Relaxed structures from a DFT study of the aqueous cleavage of the Al-N bond of Al(OH)F(H2O)-NHAl(OH)2(H2O) (a cluster model of AlN) by water; 3 further explicit waters, hydrolysis

They can include metastable forms and fragments. Learned potentials proposed many of the starting structures.

The reactants' complex (2 Al, 1 F, 16 H, 1 N and 9 O atoms, singlet), relaxed in B3LYP-D4 in a continuum of water:
29
pbc="F F F"
O -2.62 0.463 1.139
Al -1.586 -0.252 -0.095
O -2.195 -0.165 -1.741
O -1.145 -1.868 0.468
N 0.083 0.67 -0.223
Al 1.623 -0.335 -0.831
O 3.242 0.215 -0.423
O 1.713 0.705 -2.503
F 1.253 -1.714 -1.804
O -0.592 0.609 -3.732
O 1.449 -1.475 0.767
O 1.482 -0.048 3.014
O -1.105 0.737 3.37
H -3.085 1.285 0.929
H -3.042 -0.571 -1.97
H -1.531 0.22 4.07
H -1.712 -2.308 1.116
H 0.303 1.013 0.719
H 3.61 -0.105 0.41
H 0.851 0.698 -3.034
H 1.997 1.63 -2.434
H -1.225 0.29 -3.026
H -0.598 -0.08 -4.413
H -0.047 1.515 -0.787
H 1.533 -0.965 1.626
H 1.994 0.768 2.906
H 0.542 0.25 3.131
H 0.509 -1.821 0.773
H -1.699 0.641 2.577

The products' complex (2 Al, 1 F, 16 H, 1 N and 9 O atoms, singlet), relaxed in B3LYP-D4 in a continuum of water:
29
pbc="F F F"
O -1.679 -1.455 -3.509
Al -0.946 -1.095 -1.974
O -1.482 -2.042 -0.583
O -1.139 0.613 -1.587
N 0.962 -1.427 -2.052
Al 1.123 -0.762 1.872
O 1.286 0.532 3.043
O 1.996 -0.4 0.413
F 1.609 -2.297 2.431
O 0.327 2.752 1.827
O -1.861 1.278 0.979
O -0.674 -0.948 1.574
O 1.135 2.002 -0.756
H -1.703 -2.371 -3.818
H -1.426 -3.007 -0.632
H -1.585 1.163 -2.247
H 0.865 2.402 0.098
H 1.41 -1.159 -1.147
H 0.88 0.42 3.914
H 1.439 -0.9 -2.791
H 1.822 0.484 0.022
H 0.721 2.018 2.371
H 0.43 3.567 2.339
H -1.197 1.943 1.269
H -1.667 1.123 0.02
H -0.975 -1.491 0.756
H -1.177 -0.068 1.463
H 0.326 1.543 -1.083
H 1.18 -2.416 -2.214

The products' complex (2 Al, 1 F, 16 H, 1 N and 9 O atoms, singlet), relaxed in B3LYP-D4 in a continuum of water:
29
pbc="F F F"
O -1.181 -1.295 -3.071
Al -0.851 -0.457 -1.55
O -0.758 -2.148 -0.565
O -2.021 0.205 -0.386
N -0.903 1.306 -2.561
Al 1.03 -1.103 2.442
O 0.718 0.562 2.915
O 2.003 -1.157 0.969
F 1.828 -1.927 3.716
O -0.651 2.081 1.11
O 1.375 2.439 -0.624
O 0.935 -0.118 -1.121
O -0.423 -1.987 1.963
H -1.278 -2.255 -3.033
H -0.636 -2.109 0.452
H -2.38 -0.403 0.273
H -0.172 -2.844 -0.9
H -0.764 2.133 -1.976
H 0.654 2.418 0.067
H -1.817 1.42 -3.008
H 1.357 -0.588 -0.315
H -1.185 1.427 0.59
H 0.449 0.737 3.827
H -0.191 1.535 1.798
H 2.196 2.608 -0.137
H 2.926 -0.875 1.021
H 1.197 0.846 -1.019
H -1.25 -1.814 2.434
H -0.21 1.361 -3.314
